Simulation summary

When LiAlW2N4 (space group P-3m1) is calculated with DFT (PBE), the theoretical lowest direct bandgap is 0.63 eV.
When Rb2Li4UO6 (space group P-3m1) is calculated with r2SCAN meta-GGA, the magnetization M is 0.0 μB/atom.
When ordered Ba2SbI0.5Br0.5 (space group R-3m) (start: HSE06) is calculated with G₀W₀@HSE06, the minimum direct G0W0 band gap (HSE06 starting point) is 2.18 eV and the Eg^dir − Eg (HSE06+G0W0) is 0.11 eV.
We ran an optimally tuned hybrid (PBE-based) on Ca2HfO4 (space group P21/c) and found that its SR exact-exchange weight from optimal tuning is 27.9 % and its ⟨r²⟩ − ⟨r⟩² of the Wannier function used for tuning is 1.14 Å².
When Hf4V2O11 (space group C2/m) is calculated with DFT (PBE), the magnetization M is 0.2 μB/atom.
We ran r2SCAN meta-GGA on Cs2K2OF2 (space group Cmmm) and found that its E_form is -2.1 eV atom⁻¹.
We ran r2SCAN meta-GGA on β-indium(II) selenide and found that its atomic volume is 31 Å³ per atom.
We ran r2SCAN meta-GGA on KCrBr3 (space group C2/c) and found that its E_form is -1.4 eV atom⁻¹.
We ran HSE06 hybrid DFT on ArBeB2O3F2 (space group R32) and found that its atomic volume is 17 Å³ per atom.
When Cs2ThI6 (space group Fm-3m) is calculated with DFT (PBE), the atomic volume is 52 Å³ per atom.
We ran optB86b-vdW on simple cubic elemental phosphorus and found that its magnetization M is 0.0 μB/atom.
We ran r2SCAN meta-GGA on Na3Fe2N4 (space group P-1) and found that its atomic volume is 13 Å³ per atom.